Simulation summary

Task: estimate the GGA-PBEsol result for the (11-20) surface of Mn3Fe5 (R-3m) (3.6 Å film) (remark: not the ground state; doubtful).
Answer: work function φ 4.51 eV

Task: estimate the HSE result for a (110)-cut slab of CoGaGe (ca. 10 Å thick, in the ordered crystal's own setting, outermost Co sites occupied by Ni).
Answer: work function φ 4.74 eV

Task: estimate the GGA-PBEsol result for a (110) slab of Zr5VRu4 (P4/mmm, tetragonal) (4.6-Å-thick slab) (remark: not the ground state; doubtful).
Answer: work function φ 3.95 eV

Q: What does GGA-PBEsol give for a (10-11) slab of AuAg (P-3m1, trigonal) (9.6-Å-thick slab)?
A: The work function φ is 4.89 eV.

Task: estimate the HSE12 result for a (110)-cut slab of molybdenum phosphide (around 8 angstroms thick, outermost phosphorus swapped out for nitrogen).
Answer: work function φ 3.91 eV

Task: estimate the HSE result for a (11-20) slab of Sc2AsTe (P6_3/mmc, hexagonal) (7.8-Å-thick slab).
Answer: work function φ 3.75 eV

Q: What does SOGGA give for the Ag_Sn defect in a sheet of SnAt2 (1/12 substitution)?
A: The work function φ is 5.36 eV.

Task: estimate the rev-vdW-DF2 result for a (010) slab of Sc2HfPd3Ge3 (Amm2, orthorhombic) (11.6-Å-thick slab).
Answer: work function φ 3.69 eV

Task: estimate the GGA-PBEsol result for the (11-20) surface of CoPd2Ni (R3m) (6.6 Å film).
Answer: work function φ 4.64 eV

Q: What does GGA-PBEsol give for a (110) film of Hf2RhZn (about 9 Å thick)?
A: The work function φ is 4.26 eV.

Task: estimate the r2SCAN+D3(BJ) result for an isolated sheet of ScTe3 (Cmcm, orthorhombic) (1L).
Answer: work function φ 4.72 eV

Q: What does HSE give for a (100) slab of Ca6ZnAl (I4/mmm, tetragonal) (7.9-Å-thick slab)?
A: The work function φ is 2.99 eV.

Task: estimate the HSE result for a (11-20) slab of FePt2Au (R-3m, rhombohedral) (6.9-Å-thick slab).
Answer: work function φ 4.75 eV

Q: What does HSEsol give for the (10-11) surface of Ta6NbCo6 (R-3m) (8.4 Å film)?
A: The work function φ is 4.30 eV.

Task: estimate the r²SCAN result for a (100) slab of SrTaIr2Al (I-4m2, tetragonal) (8.4-Å-thick slab).
Answer: work function φ 3.64 eV

Task: estimate the TASK result for a (110) slab of MgNbRuAl (F-43m, cubic) (13.3-Å-thick slab).
Answer: work function φ 3.86 eV

Q: What does optPBE-vdW give for a (110) slab of MnAlSi (I4mm, tetragonal) (10.6-Å-thick slab)?
A: The work function φ is 4.52 eV.

Task: estimate the HSE result for a (11-20) slab of CaLaPd2As2 (P-3m1, trigonal) (6.4-Å-thick slab).
Answer: work function φ 4.23 eV

Task: estimate the r²SCAN result for a (11-20) slab of BaPdZnAl (R3m, rhombohedral) (8.7-Å-thick slab).
Answer: work function φ 2.58 eV

Q: What does r2SCAN+rVV10 give for the (11-20) surface of CoNi2InSb (P-6m2) (4.1 Å film)?
A: The work function φ is 4.48 eV.

Task: estimate the GGA-PBEsol result for a (110) slab of Y5RuCu4 (P4/mmm, tetragonal) (4.8-Å-thick slab).
Answer: work function φ 3.20 eV

Q: What does SOGGA give for a (110) slab of Ca4LaSe5 (I4/mmm, tetragonal) (8.9-Å-thick slab)?
A: The work function φ is 2.53 eV.

Task: estimate the rev-vdW-DF2 result for a (11-20) slab of Au6AgSn8 (R-3, rhombohedral) (8.1-Å-thick slab).
Answer: work function φ 4.36 eV

Q: What does GGA-PBEsol give for a (010) slab of Y3FeAg (P2_1/m, monoclinic) (3.8-Å-thick slab)?
A: The work function φ is 2.95 eV.

Q: What does r²SCAN give for the (10-10) surface of Sc8Te (P-62m) (21.7 Å film)?
A: The work function φ is 3.38 eV.

Task: estimate the MS1 result for a (100) slab of Sc4CNO2 (I4/mmm, tetragonal) (4.5-Å-thick slab).
Answer: work function φ 2.14 eV

Q: What does LDA give for a (100) slab of MgSc2Pt2 (P4/mbm, tetragonal) (7.5-Å-thick slab)?
A: The work function φ is 3.07 eV.

Task: estimate the r2SCAN+SOC result for a (100) slab of Hf2MoZn2 (Cmmm, orthorhombic) (7.3-Å-thick slab).
Answer: work function φ 3.76 eV

Task: estimate the LDA result for a (11-20) slab of Ag2Cu7 (R-3, rhombohedral) (6.8-Å-thick slab) (remark: doubtful: the k-mesh, or the interpolation on it, may be too coarse).
Answer: work function φ 4.86 eV

Q: What does r²SCAN give for a (10-10) slab of Au2Ag7 (P-62m, hexagonal) (6.9-Å-thick slab) (remark: doubtful)?
A: The work function φ is 4.66 eV.

Task: estimate the r2SCAN+rVV10 result for a (110) slab of VW8 (I4/mmm, tetragonal) (6.6-Å-thick slab).
Answer: work function φ 5.01 eV

Task: estimate the HSE result for the (010) surface of PtNi3Si4 (P21/m) (8.5 Å film).
Answer: work function φ 4.73 eV